Calculated properties

ZrCrN2 (zirconium chromium nitride) (space group P-3m1, #164); LAK (remark: not the ground state; doubtful: it includes the strain energy of another functional's geometry); formation energy from the elements -1.0 eV atom⁻¹